Simulation summary

Q: What does rVV10 give for hexagonal Al5 B1 N6 in P-62m?
A: The incompressibility is 94 GPa.

Task: estimate the HSE06 result for substitutional nitrogen on the oxygen site (NO) in B3 zinc oxide (3.7% N).
Answer: net magnetic moment of the simulation cell (spin only) 1 Bohr magnetons

Task: estimate the r2SCAN result for monoclinic As2 Pd2 Sr1 in P2/m.
Answer: cell parameter a 4.292 Å, lattice constant b 4.294 Å and unit-cell parameter c 5.494 Å

Q: What does MACE-MPA-0 (machine-learned potential) give for the (110) surface of CrCo2Si in Fm-3m (5.9 Å film)?
A: The surface energy per unit area is 1.97 J/m².

Q: What does LDA give for the half-Heusler NiMnSb(110) surface (6.2 Å film)?
A: The work function is 4.43 eV.

Task: estimate the AM05 result for a neutral nitrogen-site vacancy (VN) in trigonal Ba3 N1 in P-31m (24-atom cell, Ba-rich) (remark: doubtful: it includes the strain energy of another functional's geometry).
Answer: defect formation enthalpy ΔH_f 1.10 eV

Task: estimate the MACE-MPA-0 (machine-learned potential) result for LuNbO4 in P2/c.
Answer: average volume per atom 12.1 Å^3/atom

Q: What does PBEsol give for orthorhombic Al1 As4 B1 In2 in Pmm2?
A: The average volume per atom is 23.2 Å^3/atom.

Task: estimate the PBE0@PBE result for an isolated sheet of monoclinic ordered SnS1.5Se0.5 in Cm (2 layers).
Answer: calculated E_g^dir 2.469 eV

Q: What does PBEsol give for the alpha-iron(110) surface (9.8 Å film)?
A: The average nearest-neighbor distance is 2.420 Å, the geometric slab thickness excluding atomic radii is 7.904 Å and the minimum nearest-neighbour distance is 2.419 Å.

Task: estimate the r²SCAN+rVV10 result for an isolated sheet of rhombohedral Cl6 Fe1 Ti1 in R3 (1 layer).
Answer: net magnetization 0.50 μ_B/atom

Q: What does HSE03 give for a neutral indium-on-aluminum antisite (InAl) in hexagonal Al1 In2 O6 Sc1 in P-6m2 (40-atom cell)?
A: The calculated largest gap near E_F is 3.470 eV and the calculated energy separation between the highest filled and lowest empty states is 3.470 eV.